## C11H9Cl2N3O [P-1, no. 2]
r2SCAN+rVV10 results
CBM effective mass: 14.00 mₑ

## LaRh3B2 [P6/mmm, no. 191]
r²SCAN results
width of the hyperbolic frequency range: 0.00 eV
avg. Im ε_inter for λ from 800 to 2500 nm: 24